transition-state theory on r²SCAN+rVV10 run on amorphous Si3N4 film surface with NH2 and NH site densities of 4.3 and 4.3 nm⁻², respectively, pyridine adsorbed, 1.16 nm² supercell (remark: not checked against measurements; one patch of a glass that a learned potential made; the slab has a lower form) finished: Arrhenius activation energy of molecular desorption (250 °C) = 0.56 eV, log10 of the prefactor of molecular desorption in s⁻¹ (250 °C) = 17.0, log10 of the rate constant of molecular desorption in s⁻¹ (150 °C) = 10.3, log10 of the rate constant of molecular desorption in s⁻¹ (250 °C) = 11.6, log10 of the rate constant of molecular desorption in s⁻¹ (350 °C) = 12.4, log10 of the rate constant of molecular desorption in s⁻¹ (450 °C) = 13.0
transition-state theory on r²SCAN+rVV10 run on clean Ru(0001) surface, HfCl4 adsorbed on a full inhibitor layer of pivalic acid (bound by tBuCOOH → C5H9O2* + ½ H2; 3.8 per nm²), less one molecule per cell,, 1.57 nm² supercell (remark: not checked against measurements; it binds more strongly between the inhibitors; with estimated vibrations) finished: Arrhenius activation energy of molecular desorption (250 °C) = 0.44 eV, log10 of the prefactor of molecular desorption in s⁻¹ (250 °C) = 16.5, log10 of the rate constant of molecular desorption in s⁻¹ (150 °C) = 11.2, log10 of the rate constant of molecular desorption in s⁻¹ (250 °C) = 12.2, log10 of the rate constant of molecular desorption in s⁻¹ (350 °C) = 12.9
transition-state theory on rev-vdW-DF2//r²SCAN+rVV10 run on amorphous SiO2 with 4.1 OH per nm², tricarbonyl(trimethylenemethane)ruthenium adsorbed on a full inhibitor layer of tris(dimethylamino)(methyl)silane (bound by SiMe(NMe2)3 + H* → SiC5H15N2* + C2H7N; 1.4 per nm²), less one molecule per cell,, 1.45 nm² cell (remark: not checked against measurements; one patch of a glass that a learned potential made; the slab has a lower form; with estimated vibrations) finished: Arrhenius activation energy of molecular desorption (250 °C) = 0.58 eV, log10 of the rate constant of molecular desorption in s⁻¹ (150 °C) = 10.6, log10 of the rate constant of molecular desorption in s⁻¹ (250 °C) = 12.0, log10 of the rate constant of molecular desorption in s⁻¹ (350 °C) = 12.8
transition-state theory on r²SCAN+rVV10 run on clean Mo(110) surface, GaCl3 adsorbed on a full inhibitor layer of aniline (bound by aniline → C6H6N* + ½ H2; 2.6 per nm²), 1.54 nm² supercell (remark: not checked against measurements; with estimated vibrations) finished: Arrhenius activation energy of molecular desorption (250 °C) = 1.45 eV, log10 of the prefactor of molecular desorption in s⁻¹ (250 °C) = 17.2, log10 of the rate constant of molecular desorption in s⁻¹ (150 °C) = -0.1, log10 of the rate constant of molecular desorption in s⁻¹ (250 °C) = 3.2, log10 of the rate constant of molecular desorption in s⁻¹ (350 °C) = 5.5
transition-state theory on r²SCAN+rVV10 run on bare TiN(100), MoCl5 adsorbed on a full inhibitor layer of trichloro(propyl)silane (bound by Si(nPr)Cl3 → SiC3H7Cl2* + Cl*; 1.7 per nm²), less one molecule per cell,, 1.78 nm² cell (remark: not checked against measurements; its electronic state is in doubt; with estimated vibrations) finished: Arrhenius activation energy of molecular desorption (400 °C) = 5.69 eV, log10 of the prefactor of molecular desorption in s⁻¹ (400 °C) = 19.3, log10 of the rate constant of molecular desorption in s⁻¹ (250 °C) = -35.5, log10 of the rate constant of molecular desorption in s⁻¹ (400 °C) = -23.3, log10 of the rate constant of molecular desorption in s⁻¹ (550 °C) = -15.6
transition-state theory on ωB97M-V//r²SCAN+rVV10 run on amorphous HfO2 film surface with an areal OH density of 6.7/nm², tetrakis(dimethylamido)hafnium adsorbed on a full inhibitor layer of trimethoxy(phenyl)silane (bound by SiPh(OMe)3 + H* → SiC8H11O2* + CH4O; 2.5 per nm²), 1.19 nm² supercell (remark: not checked against measurements; one patch of a glass that a learned potential made; with estimated vibrations) finished: Arrhenius activation energy of molecular desorption (250 °C) = 0.87 eV, log10 of the rate constant of molecular desorption in s⁻¹ (150 °C) = 8.7, log10 of the rate constant of molecular desorption in s⁻¹ (250 °C) = 10.7, log10 of the rate constant of molecular desorption in s⁻¹ (350 °C) = 12.0
transition-state theory on optB88-vdW//r²SCAN+rVV10 run on clean W(110) surface, bis(cyclopentadienyl)dihydridomolybdenum adsorbed on a full inhibitor layer of aniline (bound by aniline → C6H6N* + ½ H2; 2.0 per nm²), less one molecule per cell,, 1.48 nm² supercell (remark: not checked against measurements; with estimated vibrations) finished: Arrhenius activation energy of molecular desorption (250 °C) = 4.04 eV, log10 of the rate constant of molecular desorption in s⁻¹ (150 °C) = -30.3, log10 of the rate constant of molecular desorption in s⁻¹ (250 °C) = -21.0, log10 of the rate constant of molecular desorption in s⁻¹ (350 °C) = -14.8
transition-state theory on HSE06-D3(BJ)//r²SCAN+rVV10 run on amorphous Ta2O5 with 4.7 OH per nm², MoCl5 adsorbed on a full inhibitor layer of butylphosphonic acid (bound by BuPO3H2 + OH* → PC4H10O3* + H2O; 4.7 per nm²), 1.27 nm² cell (remark: not checked against measurements; one patch of a glass that a learned potential made; the slab has a lower form; with estimated vibrations) finished: Arrhenius activation energy of molecular desorption (400 °C) = 0.57 eV, log10 of the rate constant of molecular desorption in s⁻¹ (250 °C) = 11.1, log10 of the rate constant of molecular desorption in s⁻¹ (400 °C) = 12.3, log10 of the rate constant of molecular desorption in s⁻¹ (550 °C) = 13.1
transition-state theory on r²SCAN+rVV10 run on bare Cu(111), tetrakis(dimethylamido)hafnium adsorbed on a full inhibitor layer of 1,2,4-triazole (bound by triazole → C2H2N3* + ½ H2; 5.4 per nm²), less one molecule per cell,, 1.48 nm² cell (remark: not checked against measurements; a better pose may have been missed; the inhibitors move aside, over an unknown barrier; with estimated vibrations) finished: Arrhenius activation energy of molecular desorption (250 °C) = 1.47 eV, log10 of the prefactor of molecular desorption in s⁻¹ (250 °C) = 22.3, log10 of the rate constant of molecular desorption in s⁻¹ (150 °C) = 4.8, log10 of the rate constant of molecular desorption in s⁻¹ (250 °C) = 8.2, log10 of the rate constant of molecular desorption in s⁻¹ (350 °C) = 10.4
transition-state theory on optB88-vdW//r²SCAN+rVV10 run on model native oxide of W: a-WO3, 4.1 OH nm⁻², MoF6 adsorbed, 1.46 nm² supercell (remark: not checked against measurements; one patch of a glass that a learned potential made) finished: Arrhenius activation energy of molecular desorption (250 °C) = 0.46 eV, log10 of the rate constant of molecular desorption in s⁻¹ (150 °C) = 9.7, log10 of the rate constant of molecular desorption in s⁻¹ (250 °C) = 10.8, log10 of the rate constant of molecular desorption in s⁻¹ (350 °C) = 11.5, log10 of the rate constant of molecular desorption in s⁻¹ (450 °C) = 12.0
transition-state theory on optB88-vdW//r²SCAN+rVV10 run on clean Ge(100)-p(2×2) with buckled dimers, BCl3 adsorbed, 1.28 nm² supercell (remark: not checked against measurements; the adsorbed molecule has a nearly broken bond) finished: Arrhenius activation energy of molecular desorption (250 °C) = 0.79 eV, log10 of the rate constant of molecular desorption in s⁻¹ (150 °C) = 6.4, log10 of the rate constant of molecular desorption in s⁻¹ (250 °C) = 8.2, log10 of the rate constant of molecular desorption in s⁻¹ (350 °C) = 9.4, log10 of the rate constant of molecular desorption in s⁻¹ (450 °C) = 10.3
transition-state theory on rev-vdW-DF2//r²SCAN+rVV10 run on amorphous TiO2 film surface with an areal OH density of 4.1/nm², tetrakis(dimethylamido)hafnium adsorbed on a full inhibitor layer of trimethoxy(propyl)silane (bound by Si(nPr)(OMe)3 + H* → SiC5H13O2* + CH4O; 2.0 per nm²), 1.46 nm² supercell (remark: not checked against measurements; one patch of a glass that a learned potential made; with estimated vibrations) finished: Arrhenius activation energy of molecular desorption (250 °C) = 0.69 eV, log10 of the rate constant of molecular desorption in s⁻¹ (150 °C) = 10.9, log10 of the rate constant of molecular desorption in s⁻¹ (250 °C) = 12.5
transition-state theory on HSE06-D3(BJ)//r²SCAN+rVV10 run on amorphous Al2O3 film surface with an areal OH density of 7.2/nm², MoCl5 adsorbed on a full inhibitor layer of hexanethiol (bound by HexSH + OH* → C6H13S* + H2O; 4.5 per nm²), less one molecule per cell,, 1.11 nm² supercell (remark: not checked against measurements; one patch of a glass that a learned potential made; the slab has a lower form; with estimated vibrations) finished: Arrhenius activation energy of molecular desorption (400 °C) = 0.76 eV, log10 of the rate constant of molecular desorption in s⁻¹ (250 °C) = 9.2, log10 of the rate constant of molecular desorption in s⁻¹ (400 °C) = 10.8, log10 of the rate constant of molecular desorption in s⁻¹ (550 °C) = 11.9